Computed values

When C7H9FN2O2 (space group P-1, triclinic) is calculated with r2SCAN+rVV10, the field gradient Vzz (F) is 28.3 ×10²¹ V/m² and the field gradient's asymmetry (F) is 0.11.

When Mn3Cr3Te8 (manganese chromium telluride) (space group R-3m, rhombohedral) is calculated with r2SCAN+rVV10, the field gradient Vzz (Cr) is -0.96 ×10²¹ V/m², the field gradient's asymmetry (Cr) is 0.81, the quadrupole coupling size (Cr) is 3.49 MHz and the highest NQR line (Cr) is 1.92 MHz.

When Li3GdSb2 (lithium gadolinium antimonide) (space group P-3m1, trigonal) is calculated with r²SCAN, the field gradient Vzz (Gd) is -2.16 ×10²¹ V/m², the field gradient's asymmetry (Gd) is 0.03, the quadrupole coupling size (Gd) is 66.4 MHz, the highest NQR line (Gd) is 33.2 MHz, the field gradient Vzz (Sb) is 1.02 ×10²¹ V/m² and the field gradient's asymmetry (Sb) is 0.07.

When Ga2Ag2GeO6 (space group C2/m, monoclinic) is calculated with r²SCAN, the field gradient Vzz (Ge) is -6.91 ×10²¹ V/m², the field gradient's asymmetry (Ge) is 0.50, the quadrupole coupling size (Ge) is 32.7 MHz and the highest NQR line (Ge) is 5.35 MHz.

We ran r²SCAN on Y3Ag2Sn4 (space group C2/m) and found that its field gradient Vzz (Ag) is 2.40 ×10²¹ V/m² and its field gradient's asymmetry (Ag) is 0.05.

When HfTl3Sb3Se8 (space group R-3m, rhombohedral) is calculated with r2SCAN+rVV10, the field gradient Vzz (Tl) is -8.84 ×10²¹ V/m², the field gradient's asymmetry (Tl) is 0.31, the field gradient Vzz (Hf) is 2.42 ×10²¹ V/m², the field gradient's asymmetry (Hf) is 0.00, the quadrupole coupling size (Hf) is 197 MHz and the highest NQR line (Hf) is 42.3 MHz.

We ran r²SCAN on VIr3Al2 intermetallic (space group P4/mmm, tetragonal) and found that its field gradient Vzz (V) is 0.76 ×10²¹ V/m², its field gradient's asymmetry (V) is 0.30, its quadrupole coupling size (V) is 0.960 MHz, its highest NQR line (V) is 0.204 MHz, its field gradient Vzz (Al) is -0.26 ×10²¹ V/m² and its field gradient's asymmetry (Al) is 0.02.

When CaScNi2Ga intermetallic (space group Imm2, orthorhombic) is calculated with r²SCAN, the field gradient Vzz (Ca) is -2.15 ×10²¹ V/m², the field gradient's asymmetry (Ca) is 0.43, the quadrupole coupling size (Ca) is 2.12 MHz, the highest NQR line (Ca) is 0.446 MHz, the field gradient Vzz (Sc) is 2.57 ×10²¹ V/m² and the field gradient's asymmetry (Sc) is 0.44.